Simulation summary

| Formula | Case | Theory | Remark | Initial-state O 1s core-level shift (CLS) from the mean O binding energy in the defect-free film [eV] | O 1s BE shift (initial state only, same atom, defective minus pristine) [eV] |
|---|---|---|---|---|---|
| amorphous In-Ga oxide (In:Ga = 2:1) | O atom (bonded to 3 In and 1 Ga; 3.74 Å from the defect) at an O vacancy holding one H (charge -1; as H on metal; the missing O was bonded to 2 In and 1 Ga; nearest metals Ga at 1.5 Å, In at 2.0 Å, In at 2.6 Å, In at 3.2 Å and Ga at 3.2 Å) | r2SCAN | not checked against measurements; a learned potential made the glass; it may ionize in a larger cell; metals trap two of the electrons, and in HSE06 such forms are almost never as stable as charge +1; without the cell's charged background, about 0.2 eV higher per unit of positive charge; with the core hole its sign may differ | -0.34 | -0.19 |
| amorphous GaZnO_x (Ga/Zn = 1/5) | O atom (bonded to 3 Zn; to 4 Zn without the defect; 1.65 Å from the defect) at interstitial H (charge +1; as a hydroxyl; nearest metals Zn at 2.4 Å, Zn at 2.5 Å, Zn at 2.5 Å, Zn at 2.6 Å and Zn at 2.6 Å) | r2SCAN | not checked against measurements; a learned potential made the glass; without the cell's charged background, about 0.2 eV higher per unit of positive charge; with the core hole its sign may differ | -0.15 | -0.22 |
| amorphous multicomponent oxide with In, Ga and Zn cations in a mole ratio of 3:1:1 | O atom (bonded to 1 In, 1 Ga and 1 Zn; 2.96 Å from the defect) at an O vacancy (charge +2; the missing O was bonded to 1 In, 1 Ga and 1 Zn; nearest metals In at 2.1 Å, Ga at 2.1 Å, Zn at 2.4 Å, In at 3.2 Å and Ga at 3.3 Å) | r2SCAN | not checked against measurements; a learned potential made the glass; without the cell's charged background, about 0.2 eV higher per unit of positive charge; with the core hole its sign may differ | -0.16 | 0.05 |
| amorphous multicomponent oxide with In, Ga and Zn cations in a mole ratio of 3:2:1 | O atom (bonded to 2 In and 2 Ga; 2.43 Å from the defect) at an O vacancy holding two H (charge +2; as one H on metal and a hydroxyl; the missing O was bonded to 2 In and 2 Ga; nearest metals Ga at 1.7 Å, In at 2.3 Å, In at 2.4 Å, Ga at 2.6 Å and In at 3.5 Å) | r2SCAN | not checked against measurements; a learned potential made the glass; without the cell's charged background, about 0.2 eV higher per unit of positive charge; with the core hole its sign may differ | 0.04 | 0.23 |
| amorphous multicomponent oxide with In, Ga and Zn cations in a mole ratio of 2:1:3 | O atom (bonded to 2 In and 1 Ga; to 3 In and 1 Ga without the defect; 1.82 Å from the defect) at interstitial H (charge +1; as a hydroxyl; nearest metals Zn at 2.4 Å, Ga at 2.4 Å, In at 2.4 Å, Zn at 2.6 Å and In at 2.7 Å) | r2SCAN | not checked against measurements; a learned potential made the glass; includes a lasting rearrangement of the glass; without the cell's charged background, about 0.2 eV higher per unit of positive charge; with the core hole its sign may differ | -0.22 | -0.37 |
| amorphous In-Ga oxide (In:Ga = 3:1) | O atom (bonded to 3 In; 1.93 Å from the defect) at interstitial H (charge +1; as a hydroxyl; nearest metals Ga at 2.4 Å, In at 2.6 Å, In at 2.7 Å, In at 2.8 Å and In at 3.1 Å) | r2SCAN | not checked against measurements; a learned potential made the glass; without the cell's charged background, about 0.2 eV higher per unit of positive charge; with the core hole its sign may differ | -0.43 | 0.30 |
| amorphous In-Ga oxide (In:Ga = 1:5) | O atom (bonded to 3 Ga; 2.95 Å from the defect) at an O vacancy holding two H (charge 0; as two H on metals; the missing O was bonded to 3 Ga; nearest metals Ga at 1.9 Å, Ga at 2.0 Å, Ga at 2.1 Å, Ga at 3.7 Å and Ga at 3.9 Å) | r2SCAN | not checked against measurements; a learned potential made the glass; with the core hole its sign may differ | 0.84 | 0.07 |
| reduced-density amorphous InGaZnO4 (ρ = 5.53 g cm⁻³) | O atom (bonded to 1 In and 2 Ga; 2.78 Å from the defect) at an O vacancy holding two H (charge 0; as two H on metals; the missing O was bonded to 3 In and 1 Ga; nearest metals Ga at 1.9 Å, In at 2.3 Å, In at 2.4 Å, In at 2.8 Å and Zn at 3.3 Å) | r2SCAN | not checked against measurements; a learned potential made the glass; includes a lasting rearrangement of the glass; with the core hole its sign may differ | 0.45 | -0.15 |